Simulation summary

ScInAl2N4 (space group P3m1), same cell size and shape as ScGaAl2N4 by LDA → calculated smallest direct gap 1.819 eV
ZrSi3O8 (space group C2/m) by PBE → calculated smallest direct gap 3.013 eV
GaAlAsP (space group Cm), uniaxial [100] strain of -1.5% by HSE06@PBE → calculated smallest direct gap 2.370 eV
CaZnO2 (space group P3m1) by B3LYP+D4 → calculated smallest direct gap 3.693 eV
CsAs4F13 (space group I-4) by PBE+D3(BJ) → calculated smallest direct gap 5.349 eV
In2GaAlN4 (space group Cm) by HSE06@PBE → calculated smallest direct gap 1.743 eV
antimony tritelluride (Sb2Te3), 2D slab, under an in-plane biaxial strain of +1.5% by PBE+D3(BJ) → calculated smallest direct gap 0.848 eV
HfSiC2 (space group P63mc), +1.5% equibiaxial strain in (10-10), other strain components zero by HSE06@PBE → calculated smallest direct gap 1.792 eV
WO3 (space group Pm-3m), +1% biaxial strain in the (110) plane by PBE0@PBE → calculated smallest direct gap 3.723 eV [expt.: unstrained WO3 (P21/c): smallest direct gap 3.5 eV (direct optical gap, photoelectrochemical)]
ordered In0.5Ga0.5Se (space group R3m), uniaxial [1-100] strain of +3% by r2SCAN+D3(BJ) → calculated smallest direct gap 0.632 eV
CuAlAsCl (space group R3m) by vdW-DF-cx → calculated smallest direct gap 1.365 eV
trizirconium tetranitride (Zr3N4) (space group I-43d) by PBE0 → calculated smallest direct gap 3.437 eV [expt.: Zr3N4 (cubic (c-Zr3N4), I-43d): band gap 1.6 eV]
Sn2TiGeS4Se4 (space group C2) by PBEsol0 → calculated smallest direct gap 2.677 eV
Na2BaMgP2O8 (space group P-3), -2.25% isotropic strain within the (0001) plane by revPBE → calculated smallest direct gap 5.664 eV
rutile (titania) by PBE → calculated smallest direct gap 1.822 eV [expt.: smallest direct gap 3.2 eV (rutile)]
Ba2TiZrO6 (space group P4/mmm), uniaxial [100] strain of -1% by rev-vdW-DF2 → calculated smallest direct gap 2.287 eV